Crystal; Symmetry; System; Method; Phonon frequency below which 50% of the heat is carried for a grain size of 100 nm [1/cm]; Phonon frequency below which 90% of the heat is carried for a grain size of 100 nm [1/cm]
NaMgCl3; R-3; at 300 K; r²SCAN; 57; 158